crystal; space group; system; method; remark; isotropic hyperfine parameter a(⁶⁹Ga) [MHz]; anisotropic part (A∥ − a_iso)/2 of the ⁶⁹Ga hyperfine interaction [MHz]
beta-Ga2O3; C2/m; In on Ga's site next to Mg on Ga's site, charge +1, spin 1, on the Ga site with 6 O at a mean 2.00 Å and the Ga site with 6 O at a mean 2.00 Å, about C1 symmetry, nucleus: Ga with 6 O at 1.93 to 2.10 Å, 4.93 Å from the atom with the most spin; HSE06 hybrid DFT; the isotropic part lacks core polarization; -20.4; 0.21